DFT results

H_i in a-In-W-O (In:W = 5:1), sample mean, EF at the conduction-band edge, referenced to ½H2; HSE06 (remark: a learned potential made the glass; not checked against measurements; single trapped electrons weren't searched, and may be lower in hybrids); minimum formation energy among the sites for charge +1 -0.93 eV; energy of formation at the most favourable site (charge -1, only the hydride included at -1) 0.42 eV
H_i in a-Ga-Zn-O (Ga:Zn = 1:5), simulation cell of 150 atoms, sample ID 2, Fermi level at the conduction band bottom, energies vs. ½H2; HSE06 (remark: a learned potential made the glass; not checked against measurements; includes a lasting rearrangement of the glass); formation energy of a hydroxyl with two nearby trapped electrons at the most stable site in charge state -1 -0.08 eV
H_i in a-In-Ga-Mg-O (In:Ga:Mg = 1:1:1), simulation cell of 154 atoms, sample ID 2, Fermi level at the conduction band bottom, energies vs. ½H2; DD-PBE0 (remark: a learned potential made the glass; not checked against measurements); minimum formation energy among the sites for charge +1 -0.02 eV; energy of formation at the most favourable site (charge -1, only the hydride included at -1) 0.01 eV
a-SnO2 with interstitial H, simulation cell of 156 atoms, sample ID 1, Fermi level at the conduction band bottom, energies vs. ½H2; DD-PBE0 (remark: a learned potential made the glass; not checked against measurements; includes a lasting rearrangement of the glass); formation energy of a hydroxyl with two nearby trapped electrons at the most stable site in charge state -1 -0.98 eV
H_i in a-In-Mg-O (In:Mg = 5:1), simulation cell of 145 atoms, sample ID 3, Fermi level at the conduction band bottom, energies vs. ½H2; HSE06 (remark: a learned potential made the glass; not checked against measurements; includes a lasting rearrangement of the glass); formation energy of a hydroxyl with two nearby trapped electrons at the most stable site in charge state -1 0.66 eV
H_i in a-In-Si-Zn-O (In:Si:Zn = 3:1:2), simulation cell of 145 atoms, sample ID 1, Fermi level at the conduction band bottom, energies vs. ½H2; HSE06 (remark: a learned potential made the glass; not checked against measurements; includes a lasting rearrangement of the glass); formation energy of a hydroxyl with two nearby trapped electrons at the most stable site in charge state -1 0.45 eV
oxygen vacancy in amorphous indium–zinc oxide (In:Zn atomic ratio 1:3), simulation cell of 153 atoms, sample ID 2, Fermi level at the conduction band bottom, energies vs. ½O2; HSE06 (relaxed in HSE06) (remark: a learned potential made the glass; not checked against measurements; corrected for the glass's own relaxation); minimum formation energy among the sites for charge +2 1.61 eV
H_i in a-In-Ga-O (In:Ga = 2:1), simulation cell of 180 atoms, sample ID 5, Fermi level at the conduction band bottom, energies vs. ½H2; HISS (remark: a learned potential made the glass; not checked against measurements); minimum formation energy among the sites for charge +1 -1.08 eV; formation energy of a hydroxyl with two nearby trapped electrons at the most stable site in charge state -1 0.14 eV
H_i in a-In-Sn-Zn-O (In:Sn:Zn = 3:1:2), simulation cell of 145 atoms, sample ID 1, Fermi level at the conduction band bottom, energies vs. ½H2; HISS (remark: a learned potential made the glass; not checked against measurements); minimum formation energy among the sites for charge +1 -0.97 eV
H_i in a-In-Ga-Zn-O (In:Ga:Zn = 1:2:1), simulation cell of 171 atoms, sample ID 6, Fermi level at the conduction band bottom, energies vs. ½H2; DD-PBE0 (remark: a learned potential made the glass; not checked against measurements); minimum formation energy among the sites for charge +1 -0.40 eV; energy of formation at the most favourable site (charge -1, only the hydride included at -1) 0.24 eV
H_i in a-In-Sn-O (In:Sn = 9:1), simulation cell of 153 atoms, sample ID 6, Fermi level at the conduction band bottom, energies vs. ½H2; HSE06 (remark: a learned potential made the glass; not checked against measurements; includes a lasting rearrangement of the glass); formation energy of a hydroxyl with two nearby trapped electrons at the most stable site in charge state -1 0.28 eV
H_i in a-In-Ga-Zn-O (In:Ga:Zn = 3:1:1), simulation cell of 168 atoms, sample ID 4, Fermi level at the conduction band bottom, energies vs. ½H2; HISS (remark: a learned potential made the glass; not checked against measurements); minimum formation energy among the sites for charge +1 -0.90 eV